compound, space group, case, functional, remark, ionization energy [eV]
Pb1 Se1 Te1 Zn1, "P3m1, #156", "isolated sheet, 2 layers", r2SCAN+rVV10, doubtful, 5.7
InAl4As2Sb3, Cm, "(010) surface, 6.4 Å film", rMS-RPBEl, -, 5.0
As2 Ge2 Sr1, "R-3m, #166", "isolated sheet, 1 layer", hybrid DFT (HSE06), -, 4.7
Hg1 O2 Zn1(110) slab, "I-42d, #122", 3.5 Å film, DFT (r2SCAN), -, 6.4
aluminum oxide (Al2O3), "Cmc21, #36", "(100)-oriented surface, 19.4 Å film", HSEsol, -, 9.8
Ga1 In1 P2(11-20) slab, "P3m1, #156", 4.0 Å film, rev-vdW-DF2, -, 5.8
strontium nitride fluoride (Sr2NF), -, "(001)-oriented film, about 13 Å thick, with H for the outermost F", DFT (PBEsol), -, 2.6
fluorite-type radium fluoride(311) slab, -, 9.5 Å film, DFT (PBEsol), -, 5.9